Simulation summary

With r2SCAN+rVV10, we obtain for the ligand transfer O* + Hhfac → O-H* + hfac*, which hands hfac to a top Si atom (originally bonded to 4 O) on a-SiO<sub>2</sub> with free OH at 1.4 per nm² (cell area 1.45 nm²) (remark: not checked against measurements; one patch of a glass that a learned potential made; the site is in a strained three-membered ring; the surface is metastable, as it has a lower form) an adsorption energy E<sub>ads</sub> prior to reaction, with negative values for exothermic adsorption of -1.07 eV.
Calculations on an In atom (bonded to 5 O; to 6 O without the defect; 2.53 Å from the defect) at an O vacancy (charge 0; the missing O was bonded to 1 In, 1 Ga and 2 Zn; nearest metals Ga at 1.6 Å, Zn at 1.9 Å, Zn at 2.5 Å, In at 2.5 Å and Ga at 3.5 Å) in amorphous InGaZnO4 (cooled at 3 K/ps) with r²SCAN (remark: such values missed their lab check, which had only other elements; a learned potential made the glass) yield a ¹¹⁵In C_Q of -440 MHz and a η (EFG) of 0.68.